Computed values

| Compound | Symmetry | System | Method | Remark | Result |
|---|---|---|---|---|---|
| Y3ScCu4 | Im-3m | -3% biaxial strain in the (001) plane | PBE | doubtful | E_strain 13.47 meV atom⁻¹ |
| InGa5Te6 | - | sheet, -2.4% biaxial strain in its plane | CHGNet 0.3.0+D3(BJ) (machine-learned potential) | - | E_strain 2.920 meV atom⁻¹; mean normal membrane stress (tension positive) -0.524 N/m |
| Cd5HgS6 | Cm, No. 8 | +1.5% biaxial (001) strain at constant perpendicular cell length | PBEsol | - | E_strain 4.161 meV atom⁻¹; average in-plane stress (σxx + σyy)/2 (tensile > 0) 1.985 GPa |
| Al3PAs2 | Cmc21, No. 36 | ε_[010] = +1.5%, uniaxial | PET-OMat-S (machine-learned potential) | - | E_strain 1.713 meV atom⁻¹; uniaxial stress (tension positive) 1.643 GPa |
| Zr2VN3 | C2/m, No. 12 | +2% biaxial (001) strain at constant perpendicular cell length | MACE-MPA-0 (machine-learned potential) | - | E_strain 14.81 meV atom⁻¹; average in-plane stress (σxx + σyy)/2 (tensile > 0) 9.832 GPa |
| wurtzite gallium monoarsenide | - | sheared by +6.75% between the [11-20] and [1-100] axes | r2SCAN | - | E_strain 15.33 meV atom⁻¹; shear component of the stress tensor 3.284 GPa |
| ordered Mg0.75Zn0.25O | Pmmm, No. 47 | uniaxially strained by -3% along [100], zero transverse strain | WC | - | E_strain 9.423 meV atom⁻¹; uniaxial stress (tension positive) -10.87 GPa |
| ScAlN2 | C2/m | +3% biaxial strain in the (001) plane | CHGNet 0.3.0 (machine-learned potential) | - | E_strain 17.59 meV atom⁻¹; average in-plane stress (σxx + σyy)/2 (tensile > 0) 8.861 GPa |
| CoNiGeSi | Pmm2, No. 25 | -3% biaxial strain parallel to (100) | SevenNet-0 (machine-learned potential) | - | E_strain 12.38 meV atom⁻¹; average in-plane stress (σxx + σyy)/2 (tensile > 0) -4.354 GPa |
| CsRbSiBrI5 | Imm2, No. 44 | +2.4% biaxial strain parallel to (001) | SevenNet-0 (machine-learned potential) | - | E_strain 1.294 meV atom⁻¹; average in-plane stress (σxx + σyy)/2 (tensile > 0) 0.186 GPa |
| ordered GeS0.5Te0.5 | Cm, No. 8 | +1% biaxial strain parallel to (001) | SevenNet-0 (machine-learned potential) | - | E_strain 0.792 meV atom⁻¹; average in-plane stress (σxx + σyy)/2 (tensile > 0) 0.464 GPa |
| ordered Ge0.375Si0.625 | Amm2, No. 38 | +4.5% biaxial strain parallel to (001) | GFN1-xTB (tight binding) | - | E_strain 31.02 meV atom⁻¹; average in-plane stress (σxx + σyy)/2 (tensile > 0) 4.546 GPa |
| TaNbW2S4Se4 | P-6m2, No. 187 | -0.8% biaxial strain parallel to (0001) | WC | doubtful: it includes the strain energy of another functional's geometry | E_strain 3.492 meV atom⁻¹ |
| Fe3Ni2 | P4/mmm, No. 123 | +2.4% biaxial strain parallel to (001) | PET-OMat-S (machine-learned potential) | - | E_strain 7.812 meV atom⁻¹; average in-plane stress (σxx + σyy)/2 (tensile > 0) 4.282 GPa |
| half-Heusler LiMgAs | - | ε_[001] = +1.5%, uniaxial | PBE | - | E_strain 1.108 meV atom⁻¹; uniaxial stress (tension positive) 1.250 GPa |
| ordered Sn0.25Si0.75O2 | C2, No. 5 | ε_[010] = +3%, uniaxial | rigid-ion Morse (force field) | - | E_strain 0.988 meV atom⁻¹; uniaxial stress (tension positive) 0.715 GPa |
| ScGe2SbTe5 | P3m1, No. 156 | ε_[1-100] = +0.5%, uniaxial | rev-vdW-DF2 | - | E_strain 0.125 meV atom⁻¹; uniaxial stress (tension positive) 0.298 GPa |
| Sr6Ru2ZnO12 | C2/m, No. 12 | +0.75% biaxial strain parallel to (001) | PBE | - | E_strain 0.787 meV atom⁻¹; average in-plane stress (σxx + σyy)/2 (tensile > 0) 1.364 GPa |
| Li2CdSiS4 | I-4, No. 82 | ε_[001] = -3%, uniaxial | r2SCAN | - | E_strain 1.563 meV atom⁻¹; uniaxial stress (tension positive) -0.739 GPa |
| ordered ZnSe0.5Te0.5 | R3m, No. 160 | -1.2% biaxial strain parallel to (0001) | PBEsol | - | E_strain 3.365 meV atom⁻¹ |
| orthorhombic LaBCO | - | +1.5% biaxial strain parallel to (001) | PET-OMat-S (machine-learned potential) | - | E_strain 4.496 meV atom⁻¹; average in-plane stress (σxx + σyy)/2 (tensile > 0) 3.296 GPa |
| NaSi2N3 | Cmc21, No. 36 | ε_[010] = -2.4%, uniaxial | PBEsol | - | E_strain 5.611 meV atom⁻¹; uniaxial stress (tension positive) -6.920 GPa |
| AuAg9InSn | P4mm, No. 99 | ε_[001] = +1%, uniaxial | PET-OMAD-S (machine-learned potential) | - | E_strain 0.316 meV atom⁻¹; uniaxial stress (tension positive) 0.572 GPa |
| ordered GeS0.5Se0.5 | Pmn21, No. 31 | -3% biaxial strain parallel to (010) | rev-vdW-DF2 | - | E_strain 14.39 meV atom⁻¹; average in-plane stress (σxx + σyy)/2 (tensile > 0) -3.564 GPa |
| anatase titanium(IV) oxide | I41/amd, No. 141 | +3% biaxial (001) strain at constant perpendicular cell length | PBEsol | - | E_strain 28.39 meV atom⁻¹; average in-plane stress (σxx + σyy)/2 (tensile > 0) 12.74 GPa |
| W3MoO12 | Cm | +2.4% uniaxial strain along [100] | PBEsol | - | E_strain 4.213 meV atom⁻¹; uniaxial stress (tension positive) 2.408 GPa |
| bismuth tellurium chloride (BiTeCl) | P63mc, No. 186 | +4.5% biaxial (0001) strain at constant perpendicular cell length | PET-OMat-S+D3(BJ) (machine-learned potential) | - | E_strain 26.84 meV atom⁻¹; average in-plane stress (σxx + σyy)/2 (tensile > 0) 2.653 GPa |
| Na2LiClBr2 | P3m1, No. 156 | -2% biaxial strain parallel to (0001) | PET-OMat-S (machine-learned potential) | - | E_strain 2.726 meV atom⁻¹; average in-plane stress (σxx + σyy)/2 (tensile > 0) -0.957 GPa |
| L10 NiCu | - | -1.6% biaxial strain parallel to (001) | EAM (force field) | - | E_strain 3.664 meV atom⁻¹; average in-plane stress (σxx + σyy)/2 (tensile > 0) -3.312 GPa |
| Li2GeTeO6 | R3, No. 146 | +2% biaxial (0001) strain at constant perpendicular cell length | PET-OMat-S (machine-learned potential) | - | E_strain 7.415 meV atom⁻¹; average in-plane stress (σxx + σyy)/2 (tensile > 0) 5.820 GPa |
| Ba4Ta2O9 | P63/m | +1.2% biaxial strain in the (0001) plane | r2SCAN | - | E_strain 2.282 meV atom⁻¹; average in-plane stress (σxx + σyy)/2 (tensile > 0) 1.721 GPa |
| Hg5Se4Te | I-4m2 | +2% uniaxial strain along [001], other dimensions held | PBEsol | - | E_strain 2.107 meV atom⁻¹; uniaxial stress (tension positive) 1.120 GPa |